DFT results

[GGA-PBEsol] Ni2Al3 in P-3m1, randomly distributed O interstitials, 6.0 per 100 lattice sites, begun near sites of Ni, with those atoms pushed between the sites instead (remark: not fully relaxed): DOS at E_F = 0.31 states/(eV atom)
[PBEsol on rescaled r2SCAN geometries] copper dialuminide (CuAl2) in I4/mcm, freestanding 0.75 nm thick membrane with (101) surface orientation, made, 12 atomic layers thick, terminated on each side by Al 0.34 Å above the next Cu plane before relaxation, ordered top-side Cl adsorption at 4.3×10¹⁴ atoms/cm²: density of states at the Fermi energy per conductor atom = 0.479 states/(eV atom)
[LDA on PBEsol geometries] titanium disilicide (TiSi2) in Fddd, zinc atoms randomly occupying silicon lattice sites, c = 2.9/100 per lattice site, or 4% relative to Si sites only: DOS at E_F = 0.43 states/(eV atom)
[r²SCAN] triniobium aluminide (Nb3Al) in Pm-3n, suspended 0.59 nm diameter [100]-oriented nanowire, Al2Nb6 per period, 8 atoms in total (remark: magnetic here, unlike the bulk, perhaps spuriously; functionals differ widely on its moments; another spin state competes): DOS at E_F = 0.984 states/(eV atom)
[RPBE on rescaled r2SCAN geometries] OsAl in Pm-3m, suspended 1.17 nm diameter [100]-oriented nanowire, Al12Os12 per period, 24 atoms in total (remark: functionals differ widely on its moments): DOS at E_F = 0.988 states/(eV atom)
[r2SCAN on PBEsol geometries] IrAl in Pm-3m, chlorine atoms randomly occupying iridium lattice sites, c = 11.8/100 per lattice site, or 24% relative to Ir sites only (remark: the lattice partly rebuilt itself on relaxing; a cell changed shape, which a film might not allow; not fully relaxed): DOS at E_F = 0.23 states/(eV atom)
[LDA on PBEsol geometries] amorphous-phase Ni36Al24C40, rapidly cooled from the liquid state (remark: some light atoms bonded to each other; not fully relaxed; a learned potential made the glass): DOS at E_F = 0.31 states/(eV atom)
[GGA-PBEsol] scandium trialuminide (Al3Sc) in Pm-3m, tungsten atoms randomly occupying aluminum lattice sites, c = 5.8/100 per lattice site, or 8% relative to Al sites only: DOS at E_F = 0.39 states/(eV atom)
[LDA on PBEsol geometries] rhodium silicide (RhSi) in Pnma, rhodium atoms randomly occupying silicon lattice sites, c = 12.0/100 per lattice site, or 24% relative to Si sites only (remark: the lattice partly rebuilt itself on relaxing; a cell changed shape, which a film might not allow; not fully relaxed): DOS at E_F = 0.59 states/(eV atom)
[PBEsol + non-self-consistent spin-orbit coupling on rescaled r2SCAN geometries] PtAl in P2_13, freestanding 1.22 nm thick membrane with (100) surface orientation, made, film of 10 atomic layers, two mixed Al/Pt surfaces cut 0.92 Å above the underlying Al/Pt layer, top surface covered with an ordered nitrogen adlayer of 4.2 atoms nm⁻²: density of states at the Fermi energy per conductor atom = 0.219 states/(eV atom)
[LDA on PBEsol geometries] iridium (Ir) in Fm-3m, ruthenium atoms randomly occupying iridium lattice sites, 12.0 defects per 100 lattice sites: DOS at E_F = 0.88 states/(eV atom)
[PBEsol + non-self-consistent spin-orbit coupling on rescaled r2SCAN geometries] tantalum monocarbide (TaC) in Fm-3m, freestanding 0.63 nm thick membrane with (110) surface orientation, made, number of atomic layers N = 4: DOS at E_F = 0.366 states/(eV atom)
[r²SCAN] palladium monosilicide (PdSi) in Pnma, suspended 1.36 nm diameter [010]-oriented nanowire, Pd17Si17 per period, 34 atoms in total: DOS at E_F = 0.418 states/(eV atom)
[PBEsol on rescaled r2SCAN geometries] Al3Hf in I4/mmm, freestanding 0.23 nm thick membrane with (112) surface orientation, made, Al3Ti-type (D0₂₂), 1 atomic layer (remark: the relaxation wasn't fully converged; functionals differ widely on its moments): DOS at E_F = 1.19 states/(eV atom)
[r²SCAN] Ta2Si in I4/mcm, free-standing 0.29 nm thick (110) film, 3 atomic layers, both faces Ta-terminated and cut 0.75 Å above the next Si layer (remark: the relaxation wasn't fully converged; magnetic here, unlike the bulk, perhaps spuriously; functionals differ widely on its moments): DOS at E_F = 0.818 states/(eV atom)
[PBEsol on rescaled r2SCAN geometries] tantalum phosphide (TaP) in I4_1md, freestanding 3.04 nm thick membrane with (112) surface orientation, made, thickness: 28 atomic layers, surfaces: nonequivalent, top termination: Ta (remark: functionals differ widely on its moments): DOS at E_F = 0.238 states/(eV atom)
[GGA-PBEsol] copper (Cu) in Fm-3m, bromine atoms randomly occupying copper lattice sites, 2.9 defects per 100 lattice sites: DOS at E_F = 0.29 states/(eV atom)
[GGA-PBEsol] Al in Fm-3m, randomly placed W atoms on Al sites, 12.0 per 100 lattice sites: DOS at E_F = 0.43 states/(eV atom)
[PBEsol on rescaled r2SCAN geometries] MoP in P-6m2, free-standing 3.02 nm thick (0001) film, 19 atomic layers, both faces Mo-terminated, with 5.5 H atoms/nm² adsorbed in an ordered layer on the top face: density of states at the Fermi energy per conductor atom = 0.536 states/(eV atom)
[GGA-PBEsol] Al3Zr in I4/mmm, randomly placed interstitial F atoms, D023 structure, 5.8 per 100 lattice sites: DOS at E_F = 0.29 states/(eV atom)
[RPBE on rescaled r2SCAN geometries] Au in Fm-3m, free-standing 0.71 nm thick (111) film, 3 atomic layers, with 6.8 O atoms/nm² adsorbed in an ordered layer on the top face (remark: partly reconstructed from the ideal cut): density of states at the Fermi energy per conductor atom = 0.338 states/(eV atom)
[LDA on PBEsol geometries] trinickel aluminide (Ni3Al) in Pm-3m, disorder due to antisite defects, chemical long-range order 0.49 (1 ordered, 0 random), spin-polarized from a ferromagnetic start (remark: any ferromagnetism of this host is weak, and may not be real): DOS at E_F = 1.0 states/(eV atom), ΔE per atom with respect to the ideal crystal = 0.094 eV/atom
[r²SCAN] NiSi in Pnma, free-standing 1.51 nm diameter [001] nanowire, 84 atoms per repeat, as Ni42Si42 (remark: partly reconstructed from the ideal cut): DOS at E_F = 0.347 states/(eV atom)
[GGA-PBEsol] nickel monoaluminide (NiAl) in Pm-3m, germanium atoms randomly occupying aluminum lattice sites, c = 25.0/100 per lattice site, or 50% relative to Al sites only: DOS at E_F = 0.33 states/(eV atom)
[r²SCAN] rhenium (Re) in P6_3/mmc, freestanding 1.19 nm thick membrane with (10-10) surface orientation, made, 10 atomic layers thick, outermost Re layer on each side 0.80 Å from the subsurface layer before relaxation: DOS at E_F = 0.784 states/(eV atom)
[LDA on PBEsol geometries] amorphous-phase Ni2Si, liquid-quenched, initial magnetic moments all aligned (remark: a learned potential made the glass): DOS at E_F = 0.50 states/(eV atom), energy above the Pnma crystal = 0.145 eV/atom
[GGA-PBEsol] rhodium metal (Rh) in Fm-3m, magnesium atoms randomly occupying rhodium lattice sites, 12.0 defects per 100 lattice sites: DOS at E_F = 1.2 states/(eV atom)
[LDA on PBEsol geometries] amorphous-phase Ru54Al36O10, rapidly cooled from the liquid state (remark: its elements have begun to separate, so it may depend on the cell's size; a learned potential made the glass): DOS at E_F = 0.68 states/(eV atom)
[RPBE on rescaled r2SCAN geometries] zirconium disilicide (ZrSi2) in Cmcm, suspended 1.32 nm diameter [100]-oriented nanowire, Zr10Si20 per period, 30 atoms in total (remark: partly reconstructed from the ideal cut): DOS at E_F = 0.404 states/(eV atom)
[r2SCAN on rescaled PBEsol geometries] nickel (Ni) in Fm-3m, freestanding 0.2 nm thick membrane with (111) surface orientation, made, number of atomic layers N = 1: DOS at E_F = 1.53 states/(eV atom)
[RPBE on rescaled r2SCAN geometries] ScAl in Pm-3m, suspended 1.26 nm diameter [111]-oriented nanowire, Al19Sc19 per period, 38 atoms in total (remark: partly reconstructed from the ideal cut; functionals differ widely on its moments): DOS at E_F = 0.876 states/(eV atom)
[LDA on PBEsol geometries] vanadium disilicide (VSi2) in P6_222, randomly distributed O interstitials, 3.2 for every 100 sites of the host lattice, starting from ferromagnetic order (remark: the interstitials may not be on their most stable site): DOS at E_F = 0.57 states/(eV atom)